Calculated properties

Ag1 Au3 Zn4(11-20) (R-3m), thickness t = 6.6 Å by HSE06 => work function 4.61 eV
In1 S1 Te1(001) (Cmcm), thickness t = 14.2 Å by LDA => work function 4.98 eV
perovskite sodium iron trifluoride(100), thickness t = 11.3 Å by PBEsol => work function 3.71 eV
Au1 Er1 Sn1(10-10) (P6_3mc), thickness t = 4.0 Å by r²SCAN => work function 4.22 eV
YTi2Co2 (I4/mmm), (100) surface, 12.3 Å film by HISS => work function 3.46 eV
rock-salt gallium phosphide(001) (Fm-3m), thickness t = 5.1 Å by rSCAN => work function 5.45 eV; vs observed: GaP (F-43m): work function 4.8 eV
In3 Sc1 Zr2(100) (Cmmm), thickness t = 6.6 Å by HSE06 => work function 3.84 eV
NiSi (Pmmn), (001) surface, 9.4 Å film by r²SCAN+rVV10 => work function 4.66 eV; vs observed: NiSi (Pnma): work function 4.82 eV